Computed values

Formula, Case, Theory, Remark, 298 K reaction entropy at 1 bar [J/(mol K)], Reaction zero-point energy change ΔE_ZPE [kJ/mol]
gas-phase ligand-exchange reaction TaI₅ + TiCl₄ → TaClI₄ + TiCl₃I, -, ωB97X-D3(BJ), -, 19.8, 0.1
"oxidative addition of HI to Rh(C₂H₄)₂(acac) in the gas phase, giving RhH(C₂H₄)₂(acac)I", acac: acetylacetonate, ωB97X-D3(BJ), "a species has a lower, rearranged form", -132.8, 11.1
homogeneous gas reaction VOCl₃ + BCl₃ → V(BCl₂O)Cl₄ (addition route), -, ωB97X-D3(BJ), -, -157.4, 3.8
gas-phase abstraction from Nb(CH₃O)₅ by atomic chlorine to form Nb(CH₃O)₄(HCHO) and HCl, -, ωB97X-D3(BJ), -, 31.2, -20.9